{"compound": "CuAgGa₂Se₄", "space_group": "I4̄, tetragonal", "method": "DFT-r2SCAN", "K0 [GPa]": 64}
{"compound": "Ba₂Zn₇Al", "space_group": "P4̄m2, tetragonal", "method": "DFT-HSE06", "K0 [GPa]": 41}